formula	case	functional	remark	result
non-crystalline In2O3	In atom (bonded to 6 O; 3.14 Å from the defect) at an O vacancy (charge +2; the missing O was bonded to 4 In; nearest metals In at 2.3 Å, In at 2.5 Å, In at 2.5 Å, In at 2.6 Å and In at 3.1 Å)	DFT-r2SCAN	such values missed their lab check, which had only other elements; a learned potential made the glass	quadrupole coupling C_Q of ¹¹⁵In -230 MHz; field-gradient asymmetry η 0.70
amorphous indium gallium zinc oxide with an atomic ratio of In:Ga:Zn = 2:1:3	In atom (bonded to 6 O at 2.12 to 2.28 Å), pristine, quenched model 1	DFT-r2SCAN	such values missed their lab check, which had only other elements; a learned potential made the glass	quadrupole coupling C_Q of ¹¹⁵In -192 MHz; field-gradient asymmetry η 0.12
non-crystalline InGaZnO4	In atom (bonded to 5 O; to 6 O without the defect; 2.29 Å from the defect) at an O vacancy (charge 0; the missing O was bonded to 3 In and 1 Zn; nearest metals Zn at 1.6 Å, In at 1.6 Å, In at 2.3 Å, In at 2.5 Å and Ga at 3.6 Å)	DFT-r2SCAN	such values missed their lab check, which had only other elements; a learned potential made the glass	quadrupole coupling C_Q of ¹¹⁵In 208 MHz; field-gradient asymmetry η 0.19
amorphous indium-zinc oxide (5:1 In:Zn)	In atom (bonded to 6 O; 2.16 Å from the defect) at an O vacancy holding one H (charge +1; as H on metal; the missing O was bonded to 4 In; nearest metals In at 2.2 Å, In at 2.3 Å, In at 2.5 Å, In at 2.7 Å and Zn at 2.9 Å)	DFT-r2SCAN	such values missed their lab check, which had only other elements; a learned potential made the glass	quadrupole coupling C_Q of ¹¹⁵In -309 MHz; field-gradient asymmetry η 0.37
amorphous In-Ga-Zn oxide (In:Ga:Zn = 3:1:1)	In atom (bonded to 5 O; 2.67 Å from the defect) at an O vacancy holding one H (charge +1; as H on metal; the missing O was bonded to 3 In and 1 Ga; nearest metals Ga at 1.7 Å, In at 2.3 Å, In at 2.6 Å, In at 2.7 Å and In at 3.3 Å)	LAK on r2SCAN geometries	such values missed their lab check, which had only other elements; a learned potential made the glass	quadrupole coupling C_Q of ¹¹⁵In -404 MHz
amorphous indium gallium zinc oxide with an atomic ratio of In:Ga:Zn = 5:1:3	In atom (bonded to 5 O; to 6 O without the defect; 2.48 Å from the defect) at an O vacancy holding two H (charge 0; as two H on metals; the missing O was bonded to 3 In and 1 Zn; nearest metals In at 2.0 Å, In at 2.5 Å, Zn at 2.5 Å, In at 2.7 Å and In at 2.8 Å)	HSE06 on r2SCAN geometries	such values missed their lab check, which had only other elements; a learned potential made the glass; includes a lasting rearrangement of the glass	quadrupole coupling C_Q of ¹¹⁵In -114 MHz
amorphous indium-gallium oxide (1:2 In:Ga)	In atom (bonded to 6 O; to 5 O without the defect; 3.79 Å from the defect) at interstitial H (charge -1; as H on metal; nearest metals Ga at 1.5 Å, Ga at 2.2 Å, Ga at 2.8 Å, Ga at 3.1 Å and Ga at 3.7 Å)	HSE06 on r2SCAN geometries	such values missed their lab check, which had only other elements; a learned potential made the glass; usually not the lowest form at this charge; includes a lasting rearrangement of the glass	quadrupole coupling C_Q of ¹¹⁵In -236 MHz
amorphous indium gallium zinc oxide with an atomic ratio of In:Ga:Zn = 10:1:1	In atom (bonded to 4 O; to 5 O without the defect; 2.25 Å from the defect) at an O vacancy (charge 0; the missing O was bonded to 3 In; nearest metals In at 1.4 Å, In at 2.1 Å, In at 2.2 Å, In at 3.2 Å and In at 3.6 Å)	DFT-r2SCAN	such values missed their lab check, which had only other elements; a learned potential made the glass	quadrupole coupling C_Q of ¹¹⁵In -280 MHz; field-gradient asymmetry η 0.29
amorphous indium-zinc oxide (2:1 In:Zn)	In atom (bonded to 5 O; 3.50 Å from the defect) at an O vacancy (charge +2; the missing O was bonded to 3 In; nearest metals In at 2.1 Å, In at 2.6 Å, In at 3.4 Å, In at 3.5 Å and In at 3.5 Å)	LAK on r2SCAN geometries	such values missed their lab check, which had only other elements; a learned potential made the glass	quadrupole coupling C_Q of ¹¹⁵In -204 MHz
amorphous indium gallium zinc oxide with an atomic ratio of In:Ga:Zn = 5:1:6	In atom (neighbours O at 2.09, 2.12, 2.12, 2.15 and 2.24 Å; nearest metal Zn at 2.95 Å; 2.34 Å from the defect) at an O vacancy (charge +2; the missing O was bonded to 2 In and 2 Zn; nearest metals Zn at 1.9 Å, In at 2.2 Å, In at 2.3 Å, Zn at 2.6 Å and Ga at 3.2 Å)	DFT-r2SCAN	such values missed their lab check, which had only other elements; a learned potential made the glass; the sign means little, as η is near 1	quadrupole coupling C_Q of ¹¹⁵In -172 MHz; field-gradient asymmetry η 0.94
amorphous In-Ga-Zn oxide (In:Ga:Zn = 4:1:1)	In atom (bonded to 5 O; 3.84 Å from the defect) at an O vacancy (charge +2; the missing O was bonded to 1 In, 1 Ga and 2 Zn; nearest metals In at 2.3 Å, Zn at 2.4 Å, Zn at 2.5 Å, Ga at 3.1 Å and Zn at 3.2 Å)	HSE06 on r2SCAN geometries	such values missed their lab check, which had only other elements; a learned potential made the glass; includes a lasting rearrangement of the glass	quadrupole coupling C_Q of ¹¹⁵In 93 MHz
amorphous indium-gallium oxide (1:5 In:Ga)	In atom (bonded to 5 O at 2.04 to 2.16 Å), pristine, quenched model 2	r2SCAN with semicore states	such values missed their lab check, which had only other elements; a learned potential made the glass	quadrupole coupling C_Q of ¹¹⁵In 317 MHz